Computed values

Crystal, Symmetry, Functional, Result
chalcopyrite copper aluminum selenide, No. 122, DFT-r2SCAN, average phonon frequency of the Cu atoms 116 cm-1; average phonon frequency of the Al atoms 309 cm-1; average phonon frequency of the Se atoms 162 cm-1
GaAl3N4, No. 31, DFT-HSE06, high-frequency dielectric constant ε∞ 4.37; refractive index 2.09; optical birefringence 0.039; reflectance in the transparent region below the gap 0.125; electronic polarizability αe 10.8 Å³ per formula unit
Y3Mg2TiS8, No. 166, DFT-r2SCAN, per-axis rms displacement of Y atoms from equilibrium at 0 K 0.042 Å; per-axis rms displacement of Mg atoms from equilibrium at 0 K 0.059 Å; per-axis rms displacement of Ti atoms from equilibrium at 0 K 0.048 Å; per-axis rms displacement of S atoms from equilibrium at 0 K 0.052 Å
As2S5 (diarsenic pentasulfide), No. 15, r2SCAN+SOC, intrinsic thermopower along the most conductive direction at 900 K -45 uV/K; zero-doping Seebeck coefficient at 900 K in the second most conductive principal direction -218 uV/K; thermoelectric power of the undoped crystal along its least conducting principal axis at 900 K -279 uV/K